Simulation summary

GGA-PBE gives monoclinic BaSnS2 in P21/c, no. 14 a heat of formation of -1.33 eV per atom. r2SCAN+rVV10 predicts that hexagonal CrWSi4N8 in P-6m2, no. 187 has an atomic volume of 9.9 Å³/atom. HSE gives monoclinic LiAuF4 in C2/c, no. 15 a calculated minimum vertical gap between the valence and conduction bands of 4.35 eV. r2SCAN+D4 predicts that monoclinic NbTeBr2Cl in P2/c, no. 13 has a net magnetic moment μ of 0.00 μB per atom. r2SCAN+rVV10 gives hexagonal LuZn2PS2 in P63mc, no. 186 an atomic volume of 20.0 Å³/atom. r²SCAN gives monoclinic Fe3IrO6 in Pc, no. 7 an atomic volume of 10.2 Å³/atom. HSE predicts that rhombohedral Ba6V2W2O17 in R-3m, no. 166 has a calculated minimum vertical gap between the valence and conduction bands of 4.23 eV. r2SCAN+D4 predicts that monoclinic OH2I2 in P21, no. 4 has an atomic volume of 23.5 Å³/atom. GGA-PBE predicts that tetragonal TiTa3Ir4 in P4/mmm, no. 123 has an atomic volume of 15.9 Å³/atom. r²SCAN gives orthorhombic Ca2Pd2Cd in Immm, no. 71 an atomic volume of 22.6 Å³/atom. GGA-PBE gives orthorhombic GdCrS3 in Pnma, no. 62 a maximum atomic magnetic moment μ_max of 6.89 μ_B, a magnetization of 0.00 T and an energy of the lowest non-ferromagnetic order relative to the ferromagnetic state of -34 meV per magnetic atom. r2SCAN+rVV10 predicts that KSiB5 in P4mm has a mass per unit volume of 2.31 g cm⁻³ and an atomization energy per atom of 5.43 eV per atom. r2SCAN+U+rVV10 predicts that orthorhombic Tb2MnSbO7 in Imma, no. 74 has an atomic volume of 12.2 Å³/atom. r²SCAN predicts that hexagonal YPd2Al3 in P6/mmm, no. 191 has a mass per unit volume of 6.07 g cm⁻³, an E_compound − E_competing phases of -35 meV per atom, an atomization energy per atom of 4.75 eV per atom and a density of states at the Fermi level of 0.37 per eV per atom. r2SCAN, of the electrons alone, at long wavelengths predicts that hexagonal CsLuS2 in P63/mmc, no. 194 has a refractive index of 2.171 and a birefringence magnitude of 0.118. the learned potential PET-MAD, at its own relaxed structure and not DFT's gives trigonal LuBe2C2 in P-3m1, no. 164 a volume V after geometry optimisation with a machine-learned force field of 9.80 Å³/atom, a MLFF-predicted E_form after MLFF relaxation of -0.282 eV per atom and a MLIP energy above competing phases (MLIP-relaxed structures) of 126 meV per atom. HSE predicts that elpasolite Rb2KYF6 in Fm-3m, no. 225 has an atomic volume of 20.8 Å³/atom. r2SCAN+rVV10 gives Ba2Yb2Bi2O in I4/mmm a modulus of rigidity of 28 GPa and a Young's modulus of elasticity of 70 GPa. vdW-DF3-opt2 gives triclinic ReSeS in P-1, no. 2 a heat of formation of -0.50 eV per atom. r2SCAN+rVV10 gives orthorhombic PbCdIn2Te4 in I222, no. 23 a net magnetic moment μ of 0.00 μB per atom. GGA-PBE gives rhombohedral Mg3B2O2 in R-3m, no. 166 a modulus of rigidity of 104 GPa and a Young's modulus of elasticity of 253 GPa. r²SCAN predicts that monoclinic Ag5Fe3Al2O10 in Pm, no. 6 has a heat of formation of -1.46 eV per atom. the learned potential PET-MAD, at its own relaxed structure and not DFT's gives orthorhombic CaCuScTe2Se in Cmcm, no. 63 a relaxed volume (MLIP only) of 24.70 Å³/atom, a MLIP formation energy of the MLIP-relaxed structure of -1.372 eV per atom and an energy above hull (E_hull) from relaxation with only a machine learning interatomic potential of 46 meV per atom. r²SCAN gives MoRu2H3 in P3m1 a modulus of rigidity of 155 GPa and a Young's modulus of elasticity of 392 GPa.